Calculated properties

Formula & Case & Method & Remark & Result \\
\hline
reaction Rh(hfac)(CO)$_{2}$* → Rh(hfac)(CO)* + CO* on Rh(211) precovered with 10.1 H per nm² & 1.78 nm² cell, hfac: hexafluoroacetylacetonate & rev-vdW-DF2 & this method missed its lab check on clean surfaces' barriers & activation barrier from the adsorbed reactant 0.06 eV; energy of the transition state relative to the gas-phase reactant -2.89 eV \\
reaction Ir(MeCp)(chd)* → Ir(cyclo[C(CH2)CHCHCHCH])(chd)* + H* on Ir(111) precovered with 5.6 CO per nm² & 1.61 nm² cell, chd: 1,3-cyclohexadiene & RPBE//rev-vdW-DF2 & includes a transfer of charge that depends on the cell, and is probably overstated; the reactant is unbound in this method, so this means little & activation barrier from the adsorbed reactant 1.12 eV \\
the reaction Ru(cymene)(chd)* → Ru(cymene)* + chd* on Ru(10-15) precovered with 5.9 CO per nm² & 1.69 nm² cell, chd: 1,3-cyclohexadiene, cymene: p-cymene & optB88-vdW//rev-vdW-DF2 & the same calculation in rev-vdW-DF2 missed its lab check on clean surfaces' barriers; an adsorbate's ring lies on the surface, and has nearly left its metal & activation barrier from the adsorbed reactant 0.59 eV \\
elementary step MoF$_{6}$* → MoF$_{5}$* + F* on B-covered Mo(110) with 23.2 preadsorbed B atoms per nm² & surface cell area 1.12 nm² & RPBE//rev-vdW-DF2 & only an estimate, as no saddle converged & activation barrier from the adsorbed reactant 0.02 eV \\